compound, symmetry, system, method, result, experiment
FePdNi2, Pmm2, "+2.25% shear, axes [010] and [100]", DFT (PBEsol), total magnetic moment per atom 1.2 μ_B/atom, -
Nb4CN3, P-3m1, -0.8% isotropic strain within the (11-20) plane, PET-MAD-S 1.6 (machine-learned potential), "elastic strain energy 2.521 meV atom⁻¹; average in-plane normal stress (+ tensile, − compressive) -4.696 GPa", -
ordered Sn0.1Si0.4Ge0.5, Cm, -, DFT (PBEsol), atomic volume 23 A^3/atom, -
ordered Ba0.5Sr0.5ZrO3, Amm2, +0.5% uniaxial deformation along [001], DFT (PBEsol), cell length a 8.302 Å; lattice constant b 5.867 Å; unit-cell edge length c 5.924 Å; volumetric mass density 5.795 g cm⁻³; average nearest-neighbor distance 2.206 Å; shortest Sr nearest-neighbour distance 2.674 Å, -
AuAg2CuIn12, Pmm2, +1.6% isotropic strain within the (100) plane, DFT (r2SCAN), longest Au–neighbour distance in the first coordination sphere 3.000 Å; out-of-plane strain normal to (100) -1.475 %, -
MoReSTe3, P3m1, at 2 GPa, r²SCAN+D3(BJ), cell length a 3.387 Å; unit-cell edge length c 13.27 Å; volumetric mass density 8.784 g cm⁻³; average nearest-neighbor distance 2.603 Å; mean distance between the molybdenum site and the 3 closest atoms 2.432 Å, -
GeScSbSe2Te2, I-4m2, -2.4% uniaxial deformation along [001], DFT (r2SCAN), atomic volume 27 A^3/atom, -
gamma-P3N5, Imm2, at 4 GPa, DFT (PBEsol), ε(0) 11, "P3N5 (amorphous): static permittivity = 4.4 (film, 298 K, plasma-deposited, independent of frequency)"